First-principles data

Formula & System & Theory & Remark & C_Q(¹⁷O) [MHz] \\
\hline
amorphous mixed oxide of indium, gallium and zinc in the atomic proportions 1:1:4 & O atom (bonded to 4 Zn; to 3 Zn without the defect; 3.21 Å from the defect) at interstitial H (charge -1; as a hydroxyl; nearest metals In at 2.5 Å, Zn at 2.7 Å, Zn at 2.7 Å, Zn at 2.7 Å and Zn at 2.7 Å) & HSE06 on r²SCAN geometries & such values missed their lab check; a learned potential made the glass; metals trap two of the electrons, and in HSE06 such forms are almost never as stable as charge +1; includes a lasting rearrangement of the glass & 2.53 \\